Simulation summary

monoclinic Mg2PN3 [Cc, no. 9] by r²SCAN -> density 3.09 g/cm³, energy above competing phases 85 meV/atom, cohesive energy 4.57 eV/atom
Ba2Mn2CuAlAs4 [P-4m2] by r²SCAN -> density 5.66 g/cm³, energy above competing phases 7 meV/atom, cohesive energy 3.85 eV/atom
hexagonal RbCaSb [P-6m2, no. 187] by r2SCAN+rVV10 -> density 3.10 g/cm³, cohesive energy 2.67 eV/atom
orthorhombic Ca2Ni3Ru3B4 [Imm2, no. 44] by r²SCAN -> density 6.90 g/cm³, cohesive energy 5.49 eV/atom, states at Fermi level 0.23 per eV per atom
monoclinic Na3Mn2AuO6 [C2/m, no. 12] by r2SCAN+U+rVV10 -> density 5.60 g/cm³
cubic zinc rhodate [Fd-3m, no. 227] by PBE -> density 6.98 g/cm³, energy above competing phases 7 meV/atom, cohesive energy 4.49 eV/atom
hexagonal Zr5GeSb3 [P63/mcm, no. 193] by r²SCAN -> density 7.78 g/cm³, cohesive energy 5.33 eV/atom, states at Fermi level 0.49 per eV per atom
isoferroplatinum (FePt3) by r²SCAN -> density 18.17 g/cm³, states at Fermi level 0.72 per eV per atom; vs experiment: density 18.41 g/cm³ (isoferroplatinum, calculated from X-ray cell)
cubic In2SiCl6 [Fm-3m, no. 225] by r2SCAN+rVV10 -> density 3.57 g/cm³, energy above competing phases 87 meV/atom, cohesive energy 3.21 eV/atom
tetragonal Ba2PbI3F3 [P4/nmm, no. 129] by r2SCAN+rVV10 -> density 6.18 g/cm³, energy above competing phases 26 meV/atom, cohesive energy 4.32 eV/atom
trigonal thorium(IV) sulfide [P-3m1, no. 164] by r2SCAN+rVV10 -> density 5.50 g/cm³, cohesive energy 6.29 eV/atom; vs experiment: ThS2 (Pnma): density 7.36 g/cm³ (given as specific gravity), cohesive energy 6.15 eV per atom (heats of formation)
Pd6Tl2B [Fm-3m] by PBE -> density 12.15 g/cm³, energy above competing phases -43 meV/atom, cohesive energy 3.90 eV/atom, states at Fermi level 0.45 per eV per atom
ZrMnNi4 [F-43m] by r²SCAN -> density 8.24 g/cm³, energy above competing phases -7 meV/atom, cohesive energy 4.97 eV/atom, states at Fermi level 0.61 per eV per atom
rhombohedral perovskite barium cerium oxide by r²SCAN -> density 6.30 g/cm³, energy above competing phases -36 meV/atom, cohesive energy 6.33 eV/atom; vs experiment: BaCeO3 (tetragonal): density 6.363 g/cm³
trigonal SrIrTcO6 [P-31c, no. 163] by r²SCAN -> density 6.29 g/cm³, energy above competing phases 109 meV/atom, cohesive energy 5.30 eV/atom, states at Fermi level 0.12 per eV per atom
hexagonal AuInS2 [P63/mmc, no. 194] by r²SCAN -> density 6.55 g/cm³, energy above competing phases -11 meV/atom, cohesive energy 3.47 eV/atom
rhombohedral Li5AsSe [R3m, no. 160] by r2SCAN+rVV10 -> density 2.78 g/cm³, energy above competing phases 39 meV/atom, cohesive energy 3.02 eV/atom
monoclinic C3H2N2Cl4 [Cm, no. 8] by r2SCAN+D4 -> density 1.77 g/cm³, energy above competing phases 201 meV/atom
triclinic NbVO5 [P-1, no. 2] by r²SCAN -> density 4.07 g/cm³, energy above competing phases 72 meV/atom, cohesive energy 6.26 eV/atom
monoclinic HfTa2O7 [C2/c, no. 15] by PBE -> density 8.62 g/cm³, cohesive energy 7.47 eV/atom
orthorhombic OsIr3Be4 [Cmmm, no. 65] by PBE -> density 15.17 g/cm³, energy above competing phases 53 meV/atom, cohesive energy 6.08 eV/atom, states at Fermi level 0.58 per eV per atom
tetragonal K2NaOF [P4/nmm, no. 129] by r²SCAN -> density 2.55 g/cm³, energy above competing phases 35 meV/atom, cohesive energy 3.19 eV/atom
orthorhombic AgCr2Se3Br [Ima2, no. 46] by r²SCAN -> density 5.55 g/cm³, energy above competing phases 15 meV/atom, cohesive energy 3.41 eV/atom
tetragonal Ac2NiTcO6 [P4/mmm, no. 123] by r2SCAN+U -> density 9.15 g/cm³, energy above competing phases 15 meV/atom